First-principles data

When YFeCu (space group Imma) (under biaxial strain of +2% in the (001) plane) is calculated with GGA-PBE, the longest distance from Y to its first shell of neighbours is 3.223 Å and the strain normal to the (001) plane is -2.128 %.

When YSc<sub>3</sub>AlN<sub>5</sub> (space group Imm2) (under biaxial strain of -1.2% in the (010) plane) is calculated with r²SCAN, the longest distance from Y to its first shell of neighbours is 2.354 Å and the strain normal to the (010) plane is 0.774 %.

When YScNb<sub>2</sub>O<sub>8</sub> (space group P2) (under biaxial strain of +1.5% in the (001) plane) is calculated with GGA-PBEsol, the longest distance from Y to its first shell of neighbours is 2.645 Å and the strain normal to the (001) plane is -0.729 %.

We ran GGA-PBE on YRe<sub>2</sub>SiC (space group Cmcm) (8 GPa) and found that its longest distance from Y to its first shell of neighbours is 2.687 Å and its change in volume is -3.495 %.

When KYSn2O6 (space group Amm2) (at 5 GPa) is calculated with r²SCAN, the longest distance from Y to its first shell of neighbours is 2.428 Å and the change in volume is -3.120 %.

When Y<sub>3</sub>AlO<sub>6</sub> (space group Cm) (under biaxial strain of +2.4% in the (001) plane) is calculated with GGA-PBEsol, the longest distance from Y to its first shell of neighbours is 2.806 Å and the strain normal to the (001) plane is -1.637 %.

We ran GGA-PBEsol on YNbO<sub>4</sub> (space group P2/c) (under biaxial strain of +1.6% in the (001) plane) and found that its longest distance from Y to its first shell of neighbours is 2.490 Å and its strain normal to the (001) plane is -1.153 %.

We ran GGA-PBE on YAl<sub>3</sub>O<sub>6</sub> (space group C2/m) (under biaxial strain of +1.5% in the (001) plane) and found that its longest distance from Y to its first shell of neighbours is 2.384 Å and its strain normal to the (001) plane is -1.013 %.

When KYAg<sub>8</sub> (space group C2/m) (under biaxial strain of -4.5% in the (001) plane) is calculated with GGA-PBE, the longest distance from Y to its first shell of neighbours is 3.987 Å and the strain normal to the (001) plane is 9.585 %.

We ran r²SCAN on YLuSi<sub>2</sub>O<sub>7</sub> (space group C2/m) (under biaxial strain of -1.5% in the (100) plane) and found that its longest distance from Y to its first shell of neighbours is 2.310 Å and its strain normal to the (100) plane is 1.673 %.

We ran GGA-PBE on beta-Y<sub>2</sub>Si<sub>2</sub>O<sub>7</sub> (space group C2/m) (under biaxial strain of -0.8% in the (100) plane) and found that its longest distance from Y to its first shell of neighbours is 2.325 Å and its strain normal to the (100) plane is 0.663 %.

We ran GGA-PBEsol on La2YAl3O9 (space group Cmmm) (at 3 GPa) and found that its longest distance from Y to its first shell of neighbours is 2.634 Å and its change in volume is -1.371 %.

We ran GGA-PBE on Y3Sc4N7 (space group C2/m) (-3.6% biaxial strain in the (001) plane) and found that its longest distance from Y to its first shell of neighbours is 2.430 Å and its strain normal to the (001) plane is 2.114 %.

When YSc<sub>2</sub>Al<sub>3</sub>N<sub>6</sub> (space group C2/m) (under biaxial strain of +2% in the (001) plane) is calculated with GGA-PBEsol, the longest distance from Y to its first shell of neighbours is 2.318 Å and the strain normal to the (001) plane is -0.830 %.

We ran GGA-PBEsol on YSc<sub>2</sub>InN<sub>4</sub> (space group Pmm2) (under biaxial strain of -2% in the (001) plane) and found that its longest distance from Y to its first shell of neighbours is 2.380 Å and its strain normal to the (001) plane is 1.224 %.

When YScInN<sub>3</sub> (space group Imm2) (under biaxial strain of -0.8% in the (001) plane) is calculated with GGA-PBEsol, the longest distance from Y to its first shell of neighbours is 2.368 Å and the strain normal to the (001) plane is 0.497 %.

When LuYIn<sub>4</sub>Ga<sub>2</sub> (space group Pmm2) is calculated with GGA-PBEsol, the longest distance from Y to its first shell of neighbours is 3.184 Å.

We ran GGA-PBE on YInGa<sub>4</sub>N<sub>6</sub> (space group Cm) (under biaxial strain of +3.6% in the (010) plane) and found that its longest distance from Y to its first shell of neighbours is 2.342 Å and its strain normal to the (010) plane is -2.567 %.

When YScSi<sub>2</sub>O<sub>7</sub> (space group C2) (under biaxial strain of +2% in the (010) plane) is calculated with GGA-PBEsol, the longest distance from Y to its first shell of neighbours is 2.428 Å and the strain normal to the (010) plane is -2.032 %.

We ran r²SCAN on YScAlN<sub>3</sub> (space group Imm2) (+2.4% uniaxial deformation along [001]) and found that its longest distance from Y to its first shell of neighbours is 2.417 Å and its mean transverse strain is -0.506 %.

When YPd<sub>3</sub>N<sub>2</sub>I<sub>2</sub> (space group Cc) (under biaxial strain of -4.5% in the (001) plane) is calculated with GGA-PBE, the longest distance from Y to its first shell of neighbours is 2.304 Å and the strain normal to the (001) plane is 3.242 %.

When YGa<sub>2</sub>AlN<sub>4</sub> (space group Pm) (under biaxial strain of +1.6% in the (001) plane) is calculated with GGA-PBEsol, the longest distance from Y to its first shell of neighbours is 2.291 Å and the strain normal to the (001) plane is -1.371 %.

We ran GGA-PBE on YHf<sub>2</sub>Ta (space group Pmm2) (under biaxial strain of -2.4% in the (001) plane) and found that its longest distance from Y to its first shell of neighbours is 3.357 Å and its strain normal to the (001) plane is 2.421 %.